{"formula": "La2O3 glass", "case": "interstitial Ca, EF = E_VBM, μ_Ca = E(fcc Ca) per atom, average over sites", "xc": "r2SCAN", "remark": "the same calculation in HSE06 failed its lab check; a learned potential made the glass", "formation energy E^f[X^q] at q = +2 [eV]": -5.86, "formation energy E^f[X^q] at q = +1 [eV]": -2.62, "formation energy E^f[X^q] at q = 0 [eV]": 0.89}